TiRuPtAl (I-4m2) | HSE | density of states within about 0.2 eV of the Fermi energy: 0.200 states/eV per atom | Fermi velocity averaged over the Fermi surface: 8.207 10⁵ m/s
Mn4Cu3Al (Immm) | GGA-PBEsol | density of states within about 0.2 eV of the Fermi energy: 0.832 states/eV per atom
NiAuAg$_{3}$In (P$\bar{6}$m2, #187) | PBEsol+SOC | density of states within about 0.2 eV of the Fermi energy: 0.442 states/eV per atom
FeCo$_{5}$ (Cmmm, #65) | PBEsol+SOC | density of states within about 0.2 eV of the Fermi energy: 1.007 states/eV per atom | largest on-site spin moment: 2.622 μB | maximum absolute site-resolved orbital moment m$_{orb}$: 0.083 μB
Hf4CdGaN2 (P-6m2) | mBEEF | density of states within about 0.2 eV of the Fermi energy: 0.317 states/eV per atom
YGa (Cmcm, #63) | LDA (VWN) | density of states within about 0.2 eV of the Fermi energy: 0.885 states/eV per atom | Fermi velocity averaged over the Fermi surface: 2.847 10⁵ m/s
TaNTe (P4/nmm, #129), constrained to the UNTe lattice | rVV10 | density of states within about 0.2 eV of the Fermi energy: 0.497 states/eV per atom
TiCoNi$_{2}$Ge$_{2}$ (P4mm, #99) | r²SCAN | density of states within about 0.2 eV of the Fermi energy: 0.455 states/eV per atom | spin polarization near the Fermi level: -8.85 % | largest on-site spin moment: 1.774 μB
HfZrMoSe6 (P312) | rev-vdW-DF2 | density of states within about 0.2 eV of the Fermi energy: 0.576 states/eV per atom | spin polarization near the Fermi level: 21.05 % | largest on-site spin moment: 0.934 μB
Fe$_{3}$Pt$_{2}$Pd$_{3}$ (P$\bar{4}$m2, #115) | WC | density of states within about 0.2 eV of the Fermi energy: 0.913 states/eV per atom | spin polarization near the Fermi level: -52.37 % | largest on-site spin moment: 3.012 μB
YbMn2Pb2 (I4/mmm) | GGA-PBEsol (remark: not the ground state; doubtful) | density of states within about 0.2 eV of the Fermi energy: 0.810 states/eV per atom | spin polarization near the Fermi level: -48.57 %
Ru$_{8}$Al (I4/mmm, #139) | r2SCAN-L | density of states within about 0.2 eV of the Fermi energy: 1.541 states/eV per atom
AuAg$_{4}$CuSn$_{4}$ (Pm, #6), at p = 4 GPa | LDA | density of states within about 0.2 eV of the Fermi energy: 0.314 states/eV per atom
tetragonal Hf₂SiPTe₂ (P4̄m2) | LDA | density of states within about 0.2 eV of the Fermi energy: 0.225 states/eV per atom
B2 RhAl (Pm-3m), +1% biaxial strain in the (110) plane | HSE | density of states within about 0.2 eV of the Fermi energy: 0.174 states/eV per atom | Fermi velocity averaged over the Fermi surface: 8.183 10⁵ m/s
TaCo6Cu (P4/mmm), +3% uniaxial strain along [001], other dimensions held | r²SCAN | density of states within about 0.2 eV of the Fermi energy: 0.663 states/eV per atom | spin polarization near the Fermi level: -79.53 % | largest on-site spin moment: 1.796 μB
TiSnTaS$_{6}$ (R3, #146), under biaxial strain of +1.6% in the (0001) plane, other dimensions fixed | r2SCAN+D3(BJ) | density of states within about 0.2 eV of the Fermi energy: 0.204 states/eV per atom | total energy per atom referenced to zero strain: 5.432 meV per atom | average in-plane stress (σ$_{xx}$ + σ$_{yy}$)/2 (tensile > 0): 2.506 GPa
EuGe$_{2}$P$_{2}$ (R$\bar{3}$m, #166) | BEEF-vdW | density of states within about 0.2 eV of the Fermi energy: 0.435 states/eV per atom | spin polarization near the Fermi level: 92.96 % | largest on-site spin moment: 6.610 μB
Pt$_{5}$AgP (P4/mmm, #123) | SCAN | density of states within about 0.2 eV of the Fermi energy: 0.745 states/eV per atom
RhRu$_{7}$ (Fm$\bar{3}$m, #225), constrained to the RhCo$_{7}$ lattice | BEEF-vdW | density of states within about 0.2 eV of the Fermi energy: 0.811 states/eV per atom
Fe2P-type Pt$_{2}$Ge | GGA-PBEsol | density of states within about 0.2 eV of the Fermi energy: 0.227 states/eV per atom | arithmetic mean of the Voigt and Reuss shear moduli: 39.82 GPa | E$_{VRH}$: 112.2 GPa | c$_{11}$: 248.2 GPa | c$_{12}$: 193.8 GPa | c$_{13}$: 189.5 GPa
TaAg$_{2}$Al$_{5}$ (I4/mmm, #139) | MS-PBEl | density of states within about 0.2 eV of the Fermi energy: 0.315 states/eV per atom
CoInNi4 (Pm) | GGA-PBEsol | density of states within about 0.2 eV of the Fermi energy: 1.257 states/eV per atom | spin polarization near the Fermi level: -63.42 % | largest on-site spin moment: 1.601 μB
InAuAs$_{2}$ (C2/m, #12) | GGA-PBEsol | density of states within about 0.2 eV of the Fermi energy: 0.241 states/eV per atom | Fermi velocity averaged over the Fermi surface: 9.211 10⁵ m/s